{"compound": "monoclinic ordered TaAs0.5P0.5", "space_group": "Cm", "method": "DFT-r2SCAN", "Ta–neighbour distance averaged over the 6 closest atoms [Å]": 2.576}
{"compound": "tetragonal In4SnTe5", "space_group": "I4/mmm", "method": "PET-OMAD-S (machine-learned potential)", "elastic stiffness c44 [GPa]": 11.57, "ν_VRH": 0.330, "vL (polycrystal) [km s⁻¹]": 3.119, "vt (polycrystal) [km s⁻¹]": 1.572, "Debye temperature (elastic) [K]": 170.0}
{"compound": "tetragonal Ba2MnPt3Sn4", "space_group": "P-4m2", "system": "neutral antisite Mn on the Pt sublattice (Mn_Pt) (5-fold site), 30-atom cell, from the pure elements", "method": "DFT (LDA)", "remark": "doubtful: it includes the strain energy of another functional's geometry", "defect formation enthalpy ΔHf [eV]": 2.39}
{"compound": "hexagonal Hf6AgSb2", "space_group": "P-62m", "method": "DFT-PBEsol", "cell volume per atom [Å³ per atom]": 20.9}